DFT results

IrCuCdGa (I4̄m2), on the lattice of IrCuZnGa by r²SCAN => average nearest-neighbour interatomic distance 2.643 Å, average distance from the Cd site to its 12 nearest neighbors 2.663 Å
MgSc₂TiO (P4/mmm), on the lattice of MgSc2ZrO by r²SCAN => average nearest-neighbour interatomic distance 2.418 Å, average distance from the Ti site to its 2 nearest neighbors 2.277 Å
barium iron tantalate (P4/mmm), on the lattice of Sr2FeTaO6 by r²SCAN => average nearest-neighbour interatomic distance 2.116 Å, average distance from the Ba site to its 12 nearest neighbors 2.828 Å
Fe₂Ni (P3̄m1), -3% biaxial strain in the (11-20) plane, other dimensions held by GGA-PBEsol => average nearest-neighbour interatomic distance 2.321 Å, d_min(Fe–first shell) 2.310 Å, longest Fe–neighbour distance in the first coordination sphere 2.426 Å
InAu2Al2P5 (C2221), on the lattice of InGa2Al2P5 by r²SCAN => average nearest-neighbour interatomic distance 2.376 Å, average distance from the Au site to its 4 nearest neighbors 2.399 Å
ordered W₀.₇₅Mo₀.₂₅O₃ (I4mm), +2% biaxial strain in the (110) plane, other dimensions held by HSE => average nearest-neighbour interatomic distance 1.812 Å, d_min(O–first shell) 1.692 Å, longest O–neighbour distance in the first coordination sphere 1.912 Å
Au₈AgSn₂ (C2/m), -1.5% uniaxial strain along [100], other dimensions held by GGA-PBEsol => average nearest-neighbour interatomic distance 2.863 Å, d_min(Ag–first shell) 2.868 Å, longest Ag–neighbour distance in the first coordination sphere 2.922 Å
YZnGa (Imm2), -3% uniaxial strain along [001], other dimensions held by GGA-PBEsol => average nearest-neighbour interatomic distance 2.642 Å, d_min(Y–first shell) 2.975 Å, longest Y–neighbour distance in the first coordination sphere 3.578 Å
ScZr2Au3Al3 (Amm2), +2% biaxial strain in the (001) plane, other dimensions held by r²SCAN => average nearest-neighbour interatomic distance 2.732 Å, d_min(Zr–first shell) 2.908 Å, longest Zr–neighbour distance in the first coordination sphere 3.602 Å
BaMnOsO6 (P312), -4.5% biaxial strain in the (0001) plane, other dimensions held by r²SCAN => average nearest-neighbour interatomic distance 1.941 Å, d_min(Os–first shell) 1.904 Å, longest Os–neighbour distance in the first coordination sphere 1.904 Å
C₂ZnN₂ (I4̄2d), on the lattice of C2HgN2 by HSE06+D3 => average nearest-neighbour interatomic distance 1.321 Å, average distance from the Zn site to its 2 nearest neighbors 1.980 Å
MgK₂SnS₄ (P4̄2m), on the lattice of MgAg2SnS4 by r²SCAN => average nearest-neighbour interatomic distance 2.411 Å, average distance from the K site to its 4 nearest neighbors 2.696 Å